Simulation summary

Cd₄CBr₄ (space group I4/mmm, no. 139); SevenNet-l3i5 (machine-learned potential); lowest optical phonon at the zone centre (negative if imaginary): 23.33 cm⁻¹
Cd₂Zn₆S₇Se (space group P3m1, no. 156), +0.8% isotropic strain within the (0001) plane; PBEsol; computed band gap: 1.30 eV